Calculations on monoclinic SrMoGeO₅ (space group C2/c, #15) with HISS yield a calculated HOMO-LUMO gap of 2.302 eV and a largest local spin magnetic moment μ_spin of 1.245 Bohr magnetons.
With r2SCAN+rVV10, we obtain for triclinic TiMo₃Se₃Te₅ (space group P1, #1) a unit cell dimension a of 3.489 Å, a lattice constant b of 6.065 Å and a unit-cell parameter c of 14.07 Å.